DFT results

compound, symmetry, case, method, remark, result
rutile SnO2, P42/mnm, +1% uniaxial strain along [001], rigid-ion Morse (force field), -, strain energy per atom 1.297 meV/atom; uniaxial stress (tension positive) 3.450 GPa
CoMnNiPt, Pmmm, (100) plane strained biaxially by -0.75%, MACE-MPA-0 (machine-learned potential), -, "strain energy per atom 1.359 meV/atom; average in-plane normal stress (+ tensile, − compressive) -2.309 GPa"
GeO₆Si₂, C222, "biaxially strained by +1.6% in the (010) plane, cell otherwise fixed", rigid-ion Morse (force field), -, "strain energy per atom 6.776 meV/atom; average in-plane normal stress (+ tensile, − compressive) 4.430 GPa"
sphalerite zinc monoselenide, -, (001) plane strained biaxially by +1%, PET-OMat-S+D3(BJ) (machine-learned potential), -, "strain energy per atom 1.023 meV/atom; average in-plane normal stress (+ tensile, − compressive) 0.723 GPa"
Cd₂F₆Pb, I4/mmm, (001) plane strained biaxially by +3%, PET-MAD-S 1.6 (machine-learned potential), -, "strain energy per atom 12.62 meV/atom; average in-plane normal stress (+ tensile, − compressive) 4.564 GPa"
CsSrCl3, Cmcm, +1.5% biaxial strain in the (100) plane, SevenNet-l3i5+D3(BJ) (machine-learned potential), -, "strain energy per atom 1.996 meV/atom; average in-plane normal stress (+ tensile, − compressive) 0.615 GPa"
GeO₄Ti, P3̄m1, uniaxially strained by +2.25% along [112̄0], rigid-ion Morse (force field), -, strain energy per atom 2.826 meV/atom; uniaxial stress (tension positive) 1.828 GPa
In₂PSbSr, P6₃mc, uniaxially strained by +1% along [0001], PBE, -, strain energy per atom 0.598 meV/atom; uniaxial stress (tension positive) 0.629 GPa
CdI2-type hafnium(IV) sulfide, -, (0001) plane strained biaxially by -3%, PET-MAD-S 1.6+D3(BJ) (machine-learned potential), -, "strain energy per atom 22.33 meV/atom; average in-plane normal stress (+ tensile, − compressive) -5.527 GPa"
WMoSe4, P-3m1, +3% biaxial strain in the (0001) plane, rev-vdW-DF2, -, "strain energy per atom 23.27 meV/atom; average in-plane normal stress (+ tensile, − compressive) 5.884 GPa"
iron diantimonide, Pnnm, (010) plane strained biaxially by -1.5%, PBEsol, -, "strain energy per atom 7.804 meV/atom; average in-plane normal stress (+ tensile, − compressive) -4.487 GPa"
TaPO5, C2/c, -2.4% biaxial strain in the (100) plane, r2SCAN, -, "strain energy per atom 11.39 meV/atom; average in-plane normal stress (+ tensile, − compressive) -5.700 GPa"
rock-salt InN, Fm-3m, "-2.25% biaxial strain in the (001) plane, other dimensions held", LDA, -, "strain energy per atom 19.39 meV/atom; average in-plane normal stress (+ tensile, − compressive) -11.61 GPa"
Ga2PAs, Pm, +2.4% biaxial strain in the (010) plane, GFN1-xTB (tight binding), -, "strain energy per atom 10.15 meV/atom; average in-plane normal stress (+ tensile, − compressive) 2.865 GPa"
Al₆As₃PSb₂, P3m1, (101̄0) plane strained biaxially by +0.8%, SevenNet-l3i5 (machine-learned potential), -, "strain energy per atom 1.049 meV/atom; average in-plane normal stress (+ tensile, − compressive) 0.834 GPa"
tetragonal zirconium(IV) oxide, -, (001) plane strained biaxially by -1%, MACE-MPA-0 (machine-learned potential), -, "strain energy per atom 3.708 meV/atom; average in-plane normal stress (+ tensile, − compressive) -5.105 GPa"
molybdenum(IV) selenide, -, "2D sheet, in-plane ε_xx = ε_yy = +0.5%", PBE, -, strain energy per atom 0.542 meV/atom; mean in-plane 2D stress (positive = tensile) 0.662 N/m
OZr₃, R3̄c, uniaxially strained by +0.5% along [0001], PBE, -, strain energy per atom 0.218 meV/atom; uniaxial stress (tension positive) 0.812 GPa
ordered Zr₂In₀.₅Al₀.₅N, P6̄m2, "biaxially strained by +2% in the (0001) plane, cell otherwise fixed", PET-OMAD-S (machine-learned potential), -, "strain energy per atom 12.20 meV/atom; average in-plane normal stress (+ tensile, − compressive) 5.650 GPa"
B₂CoFe, Amm2, uniaxially strained by -1% along [100], SevenNet-0 (machine-learned potential), -, strain energy per atom 0.417 meV/atom; uniaxial stress (tension positive) -1.640 GPa
MnFe2Ni9, P-3m1, -3% biaxial strain in the (0001) plane, MEAM (force field), -, "strain energy per atom 25.32 meV/atom; average in-plane normal stress (+ tensile, − compressive) -12.98 GPa"
manganese gallium nitride, P4/mmm, (001) plane strained biaxially by +3%, MACE-MPA-0 (machine-learned potential), not the ground state, "strain energy per atom 14.57 meV/atom; average in-plane normal stress (+ tensile, − compressive) 6.724 GPa"
Al₂NP, R3m, uniaxially strained by +1% along [11̄00], r2SCAN, -, strain energy per atom 0.764 meV/atom; uniaxial stress (tension positive) 1.727 GPa
IrO₄Ti, Cmmm, under +3.6% shear between [010] and [100], MACE-MPA-0 (machine-learned potential), -, strain energy per atom 1.313 meV/atom; σ_shear 1.042 GPa